{"formula": "intermetallic CoNi3", "sg": "#187", "case": "(0001) biaxial strain, ε = +1.5%", "xc": "PBEsol+SOC", "total magnetic moment per atom [Bohr magnetons per atom]": 0.89, "experiment": "unstrained Co0.25Ni0.75 (alloy, fcc, Fm-3m): saturation moment per atom 0.876 μB (298 K)"}
{"formula": "manganese nickel germanide MnNiGe4", "sg": "#123", "xc": "PET-OMat-S (machine-learned potential)", "remark": "without LO-TO splitting", "highest-frequency Γ mode without LO–TO splitting [cm⁻¹]": 278}
{"formula": "In2Ga4TeS3Se2", "sg": "#8", "case": "shear strain of +1.5% between the [010] and [001] directions", "xc": "HSE06+D3", "average distance from each atom to its closest neighbor [Å]": 2.444, "shortest S–neighbor distance in the first coordination shell [Å]": 2.342, "longest S–neighbour distance in the first coordination sphere [Å]": 2.543}
{"formula": "intermetallic ZrTaNb6", "sg": "#38", "case": "shear strain of +3.6% between the [001] and [010] directions", "xc": "AM05", "mean density of states in a window of roughly ±0.2 eV centred on EF [states/eV per atom]": 1.519}